{"compound": "Y3Mg3Au2Al", "space_group": "P-62m", "method": "r²SCAN", "average QTAIM atomic volume of Y [Å^3]": 17.6, "average QTAIM atomic volume of Mg [Å^3]": 8.3, "average QTAIM atomic volume of Au [Å^3]": 41.5, "average QTAIM atomic volume of Al [Å^3]": 46.5}
{"compound": "ZrTaNb2Co2", "space_group": "Fmm2", "method": "r²SCAN", "average QTAIM atomic volume of Zr [Å^3]": 14.2, "average QTAIM atomic volume of Ta [Å^3]": 18.2, "average QTAIM atomic volume of Nb [Å^3]": 16.6, "average QTAIM atomic volume of Co [Å^3]": 15.1}
{"compound": "Pd3AuGa", "space_group": "P-1", "method": "r²SCAN", "average QTAIM atomic volume of Pd [Å^3]": 15.8, "average QTAIM atomic volume of Au [Å^3]": 18.2, "average QTAIM atomic volume of Ga [Å^3]": 11.3}
{"compound": "YSbOSe2", "space_group": "P4/nmm", "method": "r2SCAN+rVV10", "average QTAIM atomic volume of Y [Å^3]": 13.9, "average QTAIM atomic volume of Sb [Å^3]": 22.5, "average QTAIM atomic volume of O [Å^3]": 12.8, "average QTAIM atomic volume of Se [Å^3]": 31.2}
{"compound": "MgNiAl2", "space_group": "Pnma", "method": "r²SCAN", "average QTAIM atomic volume of Mg [Å^3]": 6.1, "average QTAIM atomic volume of Ni [Å^3]": 30.5, "average QTAIM atomic volume of Al [Å^3]": 12.6}
{"compound": "Cs2ThI2Br4", "space_group": "I4/mmm", "method": "r2SCAN+rVV10", "average QTAIM atomic volume of Cs [Å^3]": 41.1, "average QTAIM atomic volume of Th [Å^3]": 21.3, "average QTAIM atomic volume of I [Å^3]": 50.7, "average QTAIM atomic volume of Br [Å^3]": 41.8}
{"compound": "paracostibite (cobalt antimony sulfide)", "method": "r²SCAN", "average QTAIM atomic volume of Co [Å^3]": 11.4, "average QTAIM atomic volume of Sb [Å^3]": 20.7, "average QTAIM atomic volume of S [Å^3]": 18.3}
{"compound": "Fr2Al2As2O7", "space_group": "Imm2", "method": "r²SCAN", "average QTAIM atomic volume of Fr [Å^3]": 40.6, "average QTAIM atomic volume of Al [Å^3]": 3.6, "average QTAIM atomic volume of As [Å^3]": 19.2, "average QTAIM atomic volume of O [Å^3]": 17.6}
{"compound": "EuBiO2F", "space_group": "P21/m", "method": "r²SCAN", "average QTAIM atomic volume of Eu [Å^3]": 17.7, "average QTAIM atomic volume of Bi [Å^3]": 27.1, "average QTAIM atomic volume of O [Å^3]": 15.5, "average QTAIM atomic volume of F [Å^3]": 17.0}
{"compound": "PrPdIn2", "space_group": "I4mm", "method": "r²SCAN", "average QTAIM atomic volume of Pr [Å^3]": 21.6, "average QTAIM atomic volume of Pd [Å^3]": 23.1, "average QTAIM atomic volume of In [Å^3]": 24.1}
{"compound": "C13H9NO5", "space_group": "P-1", "method": "r2SCAN+rVV10", "average QTAIM atomic volume of C [Å^3]": 8.9, "average QTAIM atomic volume of H [Å^3]": 6.0, "average QTAIM atomic volume of O [Å^3]": 17.0, "average QTAIM atomic volume of N [Å^3]": 11.3}
{"compound": "MgPd3Au", "space_group": "C2/c", "method": "r²SCAN", "average QTAIM atomic volume of Mg [Å^3]": 5.5, "average QTAIM atomic volume of Pd [Å^3]": 17.7, "average QTAIM atomic volume of Au [Å^3]": 19.7}
{"compound": "CeMnIrSi2", "space_group": "I-4m2", "method": "r²SCAN", "average QTAIM atomic volume of Ce [Å^3]": 19.2, "average QTAIM atomic volume of Mn [Å^3]": 12.0, "average QTAIM atomic volume of Ir [Å^3]": 22.7, "average QTAIM atomic volume of Si [Å^3]": 15.7}
{"compound": "Ag8Ga2Al", "space_group": "C2/m", "method": "r²SCAN", "average QTAIM atomic volume of Ag [Å^3]": 17.7, "average QTAIM atomic volume of Ga [Å^3]": 15.6, "average QTAIM atomic volume of Al [Å^3]": 11.9}
{"compound": "V7As4", "space_group": "C2/m", "method": "r²SCAN", "average QTAIM atomic volume of V [Å^3]": 11.3, "average QTAIM atomic volume of As [Å^3]": 19.7}
{"compound": "Ac3Ta2N5S2", "space_group": "I4/mmm", "method": "r²SCAN", "average QTAIM atomic volume of Ac [Å^3]": 21.4, "average QTAIM atomic volume of Ta [Å^3]": 10.1, "average QTAIM atomic volume of N [Å^3]": 13.6, "average QTAIM atomic volume of S [Å^3]": 26.9}